Simulation summary

formula & symmetry & method & result \\
\hline
(010)-oriented Zn$_3$Ge$_5$Re$_4$O$_6$N$_{10}$ surface & Cm & r2SCAN meta-GGA & surface energy 1.90 J m⁻² \\
Li3Cu(C6H4O3N)4·4H2O & P1 & r2SCAN+D4 & formation energy from the elements -0.52 eV/atom \\